First-principles data

rhombohedral (R3m) InGaZnO₄ in which 6.25% of the In is replaced by W ([W] = 7.7×10²⁰ cm⁻³), crystal with Ga and Zn in separate layers, periodic array of neutral dopants, at the undoped r2SCAN lattice, site symmetry 3m, no spin-orbit coupling | DFT-r2SCAN (remark: not checked against measurements; dopant states pin the Fermi level, so the carrier count is an estimate) | share of the conduction band edge on W: 4.4 % | spin splitting of the conduction band edge (minority minus majority): 0.054 eV